{"compound": "ZrV₃Co₂", "space_group": "#42", "method": "DFT-r2SCAN", "mean interatomic distance between zirconium and its 15 nearest neighbouring atoms [Å]": 2.892}
{"compound": "HfZrFe₂Cu", "space_group": "#9", "method": "DFT-r2SCAN", "mean interatomic distance between zirconium and its 15 nearest neighbouring atoms [Å]": 2.966, "mean interatomic distance between hafnium and its 15 nearest neighbouring atoms [Å]": 2.963}